First-principles data

a dielectric-dependent hybrid+SOC run on PbHf0.25Ge0.75O3–NaSbO3 heterointerface grown on SrTiO3(001) (remark: this method failed a lab check: barrier for electrons) finished: barrier height for electrons going from the first layer to the second layer = -1.30 eV
a dielectric-dependent hybrid+SOC run on β-Al0.75In0.25GaO3/β-Al1.5Ga0.5O3 on β-Al1.25Ga0.75O3(010) finished: barrier height for electrons going from the first layer to the second layer = 1.08 eV, computed bandgap of the first layer = 5.68 eV, computed bandgap of the second layer = 7.00 eV
HSE06+SOC run on GaP0.375Sb0.625/In0.1875Al0.8125P on GaAs(001) finished: barrier height for electrons going from the first layer to the second layer = -0.403 eV, barrier height for holes going from the first layer to the second layer = 1.52 eV, computed bandgap of the first layer = 0.919 eV, computed bandgap of the second layer = 2.04 eV
HSE06+SOC run on In0.375Ga0.625As–In0.25Al0.75As heterointerface grown on In0.25Al0.75As(001) finished: barrier height for electrons going from the first layer to the second layer = 0.726 eV, barrier height for holes going from the first layer to the second layer = 0.439 eV, computed bandgap of the first layer = 0.764 eV, computed bandgap of the second layer = 1.93 eV